First-principles data

Calculations on O3 Pd1 Sr2 [No. 71] (start: HSE06) with G₀W₀@HSE06 (with r²SCAN's spin-orbit coupling added) yield a lowest direct HSE06+G0W0 bandgap with SOC of 3.19 eV and an E_g^dir − E_g (HSE06+G0W0, with SOC) of 0.34 eV.